Task: estimate the HSE06 (partly with r2SCAN force constants) + T-matrix and Boltzmann transport result for W incorporated on the B sublattice in cubic BP (charge state -1, free-carrier scattering neglected) (remark: the same calculation in r2SCAN missed its lab check on dopants that give free carriers; from a small supercell, whose images affect the defect strongly).
Answer: threshold defect concentration (lowering the lattice thermal conductivity at 300 K by 10%) 9.2e+17 cm⁻³ and threshold defect concentration (lowering the lattice thermal conductivity at 300 K by 50%) 1.7e+19 cm⁻³

Task: estimate the HSE06 result for Li incorporated on the Ca sublattice in fluorite CaF2 (remark: the host's gap may be too narrow; not checked against measurements).
Answer: transition level above valence band (0/-1) 1.40 eV and transition level below conduction band (0/-1) 8.05 eV

Q: What does transition-state theory on HSE06-D3(BJ)//r2SCAN+rVV10 give for the reaction AlH3(NMe3) → AlH3* + NMe3 (AlH3(NMe3) = trihydrido(trimethylamine)aluminium) on methylated amorphous SiO2 (a model of SiOCH), with 2.8 Si-CH3 and 1.4 OH per nm² (1.45 nm² cell, gas at 10 Pa) (remark: r2SCAN+rVV10 missed its lab check on sticking probabilities; one patch of a glass that a learned potential made; the saddle may be that of another motion; the slab may have a lower form; with estimated vibrations)?
A: The log10 of the net rate per site in s⁻¹, ignoring competing reactions (150 °C) is -1.8, the log10 of the net rate per site in s⁻¹, ignoring competing reactions (250 °C) is -1.4, the log10 of the net rate per site in s⁻¹, ignoring competing reactions (350 °C) is -1.2 and the log10 of the net rate per site in s⁻¹, ignoring competing reactions (450 °C) is -1.1.

Task: estimate the r2SCAN+rVV10//rev-vdW-DF2 result for the reaction MoI2* + H* → MoI* + HI* on Si-terminated tetragonal MoSi2(112) (remark: the same calculation in rev-vdW-DF2 missed its lab check; the saddle has no imaginary mode on a rigid slab).
Answer: activation barrier from the separately adsorbed reactants 2.20 eV

Task: estimate the HISS result for interstitial O in a non-crystalline In-Ga-Zn mixed oxide (In:Ga:Zn = 10:1:1 by moles of metal) (where, in charge state 0, a peroxide bond joins an O lying 2.23 and 2.25 Å from two In atoms to an O lying 1.97 Å from Zn and 2.26 and 2.41 Å from two In atoms) (remark: a learned potential made the glass; not checked against measurements, and a related check on crystals missed; a single hole may be bound too weakly; one site in one model).
Answer: effective correlation energy U -0.57 eV

Task: estimate the HSE06 on r2SCAN geometries result for an O atom (bonded to 4 In; 3.65 Å from the defect) at an O vacancy (charge +2; the missing O was bonded to 3 In; nearest metals In at 2.0 Å, In at 2.3 Å, In at 2.7 Å, In at 3.2 Å and In at 3.3 Å) in non-crystalline In-Zn oxide of metal composition In:Zn = 5:1 (remark: such values missed their lab check; a learned potential made the glass).
Answer: quadrupole coupling C_Q of ¹⁷O 2.31 MHz

Q: What does HSE06 on r2SCAN geometries give for an O atom (bonded to 1 In and 2 Ga at 1.85 to 2.18 Å) in amorphous InGaZnO4 of low density (5.24 g/cm³) (defect-free, quenched sample 4) (remark: such values missed their lab check; a learned potential made the glass)?
A: The quadrupole coupling C_Q of ¹⁷O is 6.43 MHz.

Task: estimate the DD-PBE0 on HSE06 geometries result for C on O's site in monoclinic HfO2 [P21/c] (charge +1, spin 1/2, on the O site with 3 Hf at a mean 2.08 Å, about C1 symmetry).
Answer: net spin on all the C atoms 0.72 electrons, net spin on all the Hf atoms 0.07 electrons and net spin on all the O atoms 0.21 electrons

Task: estimate the RPBE//rev-vdW-DF2 result for the reaction CCCC* → CCC* + C* on Ni/Si-terminated NiSi(111) (remark: not checked against measurements; the surface itself rearranges).
Answer: reaction energy (each species adsorbed separately) 0.00 eV

Q: What does scalar-relativistic ωB97M-V give for the isolated neutral In–Pt diatomic system (lowest potential curve found, separated-atom asymptote set to zero) (remark: not checked against measurements)?
A: The interaction energy (0.9 Å apart) is 479.8 eV and the interaction energy (1 Å apart) is 304.1 eV.

Task: estimate the LAK on r2SCAN geometries result for Ta-doped SnO2 (P42/mnm, 4.17% of Sn sites substituted, 1.1×10²¹ cm⁻³) (neutral dopants in a periodic supercell, undoped r2SCAN lattice parameters, without SOC) (remark: not checked against measurements).
Answer: Fermi level above the conduction band edge (undoped host with as many electrons in rigid bands) 1.250 eV and density of states at the Fermi level (undoped host with as many electrons in rigid bands) 1.8e+21 per eV per cm³

Task: estimate the r2SCAN+rVV10 result for the 180° domain wall on (010) in polar orthorhombic (Pca21) Hf0.944Ce0.056O2 (same tetragonal pattern on both sides, polar layers in registry, one random alloy configuration, 216-site supercell).
Answer: lattice constant a (of a single domain) 5.249 Å, lattice constant b (of a single domain) 5.044 Å and lattice constant c (of a single domain) 5.069 Å

Q: What does HSE06 give for a C–O defect pair (C(Al)–O(i)) in α-Al2O3 (charge +2, spin 1/2, about C1 symmetry, nucleus: O with 1 O at 1.40 Å and 1 C at 1.41 Å, part of the defect, 2.08 Å from the atom with the most spin)?
A: The isotropic ¹⁷O hyperfine coupling a is -155 MHz, the axial ¹⁷O hyperfine coupling b (A∥ = a + 2b) is -14.6 MHz, the net spin on the atom (in its Voronoi cell) is 0.085 electrons, the net s spin on the atom (in its PAW sphere) is 0.017 electrons and the net p spin on the atom (in its PAW sphere) is 0.066 electrons.

Task: estimate the rev-vdW-DF2 result for the reaction Rh(Me-amd)(CO)2* + O* → Rh(CH3NC(CH3)NCH2)(CO)2* + OH* on Rh(111) (Me-amd: N,N'-dimethylacetamidinate).
Answer: C-H distance in the transition state (breaking bond) 1.39 Å, H-O distance in the transition state (forming bond) 1.21 Å, magnitude of the transition state's imaginary frequency (rigid slab) 1399 cm-1, net Bader charge on the adsorbate in the transition state -0.92 e and zero-point correction to the forward barrier -0.15 eV

Q: What does PBE0-D3(BJ) give for the gas-phase reaction GaH2(nPr) → GaH3 + propene?
A: The magnitude of the transition state's imaginary frequency is 775 cm-1, the C-H distance in the transition state (breaking bond) is 1.697 Å, the Ga-C distance in the transition state (breaking bond) is 2.137 Å and the Ga-H distance in the transition state (forming bond) is 1.657 Å.

Q: What does ωB97M-V/SMD//B3LYP-D4 with no outer waters give for the reaction [ZnF(H2O)5]⁺ (octahedral, singlet) → [ZnF(H2O)4]⁺ (trigonal bipyramidal, singlet) in water (H₂O(l) used to balance the equation) (remark: not checked against measurements)?
A: The standard Gibbs energy change at 25 °C is 4.3 kJ/mol.

Q: What does HSE06 give for a N–vacancy defect pair (N(C)–V(Si)) in 4H-SiC [P6_3mc] (4H polytype, charge -2, spin 1/2, on the hexagonal site of C and the quasi-cubic site of Si, about C1 symmetry, nucleus: Si with 4 C at 1.83 to 1.90 Å, 1.83 Å from the atom with the most spin, the lower in isotropic coupling's size of 2 such)?
A: The net spin on the atom (in its Voronoi cell) is 0.009 electrons, the net s spin on the atom (in its PAW sphere) is -0.004 electrons, the net p spin on the atom (in its PAW sphere) is -0.008 electrons and the net d spin on the atom (in its PAW sphere) is 0.011 electrons.

Q: What does HSE06 give for N vacancy close to the Si(001)/Si2N2O interface (z = 1.7 Å into a-Si2N2O (z = 0 at interface 2), bonding neighbors: 3 Si) (remark: one site in one model; this method missed its lab check)?
A: The transition level above valence band of Si (0/-1) is 1.07 eV, the transition level below conduction band of Si (0/-1) is 0.06 eV, the transition level above valence band of amorphous Si2N2O (0/-1) is 2.79 eV and the transition level below conduction band of amorphous Si2N2O (0/-1) is 2.22 eV.

Q: What does PBEsol ΔSCF on r2SCAN geometries give for a Sb–Te defect pair (Sb(Si)–Te(Si)) in diamond cubic Si [Fd-3m] (charge +1, atom: Si with 3 Si at 2.34 to 2.36 Å and 1 Te at 2.55 Å, 2.5 Å from the defect) (remark: such values missed their lab check; one k-point can split like atoms by about 0.3 eV; the frozen core may make Si's shifts 10 to 20% too large)?
A: The core-level Si 2p binding-energy shift (relative to the perfect crystal) is 0.65 eV.

Q: What does optB88-vdW//rev-vdW-DF2 give for the reaction Ni(acac)* → Ni* + acac* on Al/Ni-terminated NiAl(110) (acac: acetylacetonate) (remark: the same calculation in rev-vdW-DF2 missed its lab check)?
A: The activation barrier from the adsorbed reactant is 0.60 eV.

Q: What does optB88-vdW//rev-vdW-DF2 give for dissociation of adsorbed CH2OH into HCHO* and H* on Al-terminated Al3Ti(110) (remark: the same calculation in rev-vdW-DF2 missed its lab check)?
A: The activation barrier from the adsorbed reactant is 0.63 eV.

Q: What does RPBE//rev-vdW-DF2 give for Al(C2H5)2Cl(ads) on Al-terminated CuAl2(001), θ phase (remark: the same calculation in rev-vdW-DF2 missed its lab check)?
A: The adsorption energy (negative if bound) is -0.50 eV and the formation energy (against Al(s), CH4(g), HCl(g) and H2(g)) is 1.64 eV.

Task: estimate the rev-vdW-DF2//r2SCAN+rVV10 result for the removal of one surface atom as GeCl(g) on Si0.5Ge0.5(100), with OH on each dimer's Si and H on its Ge, on alternate sides of the row, after replacing 0.8 OH per nm² by Cl (surface unit cell of 1.23 nm²) (remark: not checked against measurements; an upper bound; one random arrangement of the alloy).
Answer: removal energy (at the easiest site found, with any ligands taken from the surface) 4.84 eV

Task: estimate the PBE0-D3(BJ)//ωB97X-D3(BJ) result for the gas-phase ion-pair formation e⁻ + WOBr3 → WBr3⁺ + O⁻ + e⁻ (remark: not checked against measurements; a ground state's spin is unsure).
Answer: thermochemical threshold energy at 0 K 13.47 eV

Task: estimate the ωB97M-V with measured sublimation enthalpies result for the reaction 1/2 [Cu(Me-amd)]2(g) → Cu(s) + CH3CHNCH3(g) + HCN(g) + 1/2 H2(g) (Me-amd: N,N'-dimethylacetamidinate) (remark: this method missed its lab check).
Answer: reaction enthalpy at 298 K 1.07 eV

Task: estimate the r2SCAN result for vacancy-mediated P diffusion on the N sublattice in cubic ZrN (path: the lowest for long-range travel) (remark: not checked against measurements).
Answer: lowest principal value of the saddle's elastic dipole less the ground state's orientation average (positive if it expands the crystal) -12.9 eV, middle principal value of the saddle's elastic dipole less the ground state's orientation average (positive if it expands the crystal) 1.9 eV and highest principal value of the saddle's elastic dipole less the ground state's orientation average (positive if it expands the crystal) 29.5 eV

Q: What does HSE06 on r2SCAN geometries give for the (0001) intrinsic stacking fault with ...ABABCBCB... stacking in InN [P6_3mc] (2×10²⁰ e⁻/cm³ in the conduction band) (remark: not checked against measurements)?
A: The fault energy is 48.3 mJ/m².

Task: estimate the r2SCAN result for an O atom (bonded to 1 In and 3 Zn; 3.42 Å from the defect) at interstitial H (charge +1; as a hydroxyl; nearest metals Zn at 2.4 Å, Zn at 2.4 Å, Zn at 2.5 Å, Zn at 2.9 Å and Zn at 2.9 Å) in amorphous In-Zn oxide (In:Zn = 1:3) (remark: such values missed their lab check; a learned potential made the glass).
Answer: quadrupole coupling C_Q of ¹⁷O 4.66 MHz and field-gradient asymmetry η 0.01

Task: estimate the r2SCAN-D4/SMD//B3LYP-D4 result for Si–H oxidation in SiH(SiH3)2–H (Si cluster model) by H2O2(aq) (3 additional explicit water molecules, 1 M etchant, stepwise oxidation) (remark: this method missed its lab check; the change with temperature is unreliable).
Answer: log10 of the Eyring rate per bond in s⁻¹ (80 °C, 1 mol/L of etchant) -3.8

Q: What does r2SCAN-D4//PBE0-D3(BJ) give for the gas-phase reaction MoF4(OH) → MoF3(OH) + F?
A: The bond dissociation enthalpy at 298 K is 452.0 kJ/mol.

Task: estimate the RPBE ΔSCF on r2SCAN+rVV10 geometries result for an N atom (bonded to 2 C and Hf; one of 2 alike) of intact adsorbed HfCp(NMe2)3 on O(2×2)/Ru(0001) surface with hcp-site O at 1/4 ML coverage (θ = 0.99 nm⁻²) (remark: not checked against measurements; the hole is probably overscreened in this small cell).
Answer: core-level N 1s binding-energy shift (relative to N bonded to 2 C and Hf in gaseous HfCp(NMe2)3, after adding the adsorbate-free surface's work function) 0.11 eV

Q: What does r2SCAN+rVV10 with HSE06 band edges give for P on Se's site in 2H-WSe2 [P63/mmc] (remark: this method missed its lab check)?
A: The highest stable charge is 0.00 e and the lowest stable charge is -1 e.